At the DD-r²SCANH level, a neutral Cd vacancy (V_Cd) (next to 2 Cl and 4 O) in monoclinic Cd5B3O9Cl [Cm, monoclinic] (supercell size: 36 atoms) shows a computed widest band gap in the vicinity of the Fermi level of 3.309 eV, a computed energy gap between occupied and unoccupied states of 1.136 eV, a net μ_spin per cell of 2 μB and a highest spin moment of any atom of 0.369 μB.
According to DFT (PBEsol), a (110) film of WRu2Si (about 8 Å thick (on the ordered crystal's own axes), with Fe for the outermost Ru) has a net spin moment of 0.34 μ_B/atom.
At the r2SCAN meta-GGA level, a Zr dopant on a U site (Zr_U) in monoclinic URu2Si2 [C2/m, monoclinic] (1 in every 6 substituted) shows a density of states N(E) averaged over approximately EF ± 0.4 eV of 0.583 states/eV per atom, a spin polarization P close to the Fermi level of 5.08 %, a net μ_spin per cell of 2.024 μB and a highest spin moment of any atom of 2.184 μB.
At the DD-RSH-CAM level, monoclinic Lu2GeSiO7 [Cm, monoclinic] shows a computed widest band gap in the vicinity of the Fermi level of 8.220 eV and a computed energy gap between occupied and unoccupied states of 8.220 eV.
At the DFT (PBEsol) level, orthorhombic Mg5Rh6Cu [Immm, orthorhombic] shows an atomic volume of 14.2 Å3/atom.
At the r2SCAN meta-GGA level, the (010) surface of Sn6S2SeTe3 [C2/m] (19.3 Å film) shows a surface energy of 0.24 J/m2.
At the HSE06 hybrid DFT level, monoclinic Cu2CdSiSSe3 [Cm, monoclinic] shows a computed electronic band gap of 1.71 eV.
According to HSE06 hybrid DFT, a Si dopant on an Al site (Si_Al) in hexagonal PtZn2Al [P63/mmc, hexagonal] (1 in every 8 substituted) has a density of states N(E) averaged over approximately EF ± 0.4 eV of 0.168 states/eV per atom.
According to DFT (PBEsol), the monoclinic BiGaSe3(010) surface [P21/m, monoclinic] (15.6-Å-thick slab) has a nearest-neighbor distance averaged over all atoms of 2.528 Å, a separation of the film's two opposite outermost atomic planes of 14.15 Å and a closest atom–atom distance of 2.335 Å.
According to r2SCAN meta-GGA, the rhombohedral Fe2Co2Al(10-11) surface [R-3m, rhombohedral] (9.9-Å-thick slab) has a nearest-neighbor distance averaged over all atoms of 2.356 Å, a separation of the film's two opposite outermost atomic planes of 9.190 Å and a closest atom–atom distance of 2.240 Å.
At the v2-sregTM level, a slab model of the (100) surface of Au2Cu8Ge (slab thickness of about 13 Å, surface indexed in the ordered cell) shows a work function Φ of 4.89 eV.
At the DFT-LDA level, a Cu dopant on a Zn site (Cu_Zn) in orthorhombic Ba2ZnSi3 [Fmmm, orthorhombic] (1 in every 4 substituted) shows a density of states N(E) averaged over approximately EF ± 0.4 eV of 0.431 states/eV per atom.
According to DFT-LDA, orthorhombic BaSr3Ir2O8 [Amm2, orthorhombic] (remark: doubtful: it includes the strain energy of another functional's geometry) has a mixing enthalpy with respect to I4/mmm Ba2IrO4 and I4/mmm Sr2IrO4 of 6.591 meV atom⁻¹.
According to r2SCAN meta-GGA, monoclinic In4Ga2As5Sb [P2, monoclinic] has a unit cell dimension a of 6.032 Å, a lattice parameter b of 6.032 Å and a c-axis length of 9.567 Å.
At the DFT (PBEsol) level, the tetragonal LaRu2Sb2(101) surface [I4/mmm, tetragonal] (8.2-Å-thick slab) shows a density of states N(E) averaged over approximately EF ± 0.2 eV of 0.986 states/eV per atom.
According to TASK, the α-TiPd(100) surface (6.8-Å-thick slab) has a work function Φ of 3.68 eV.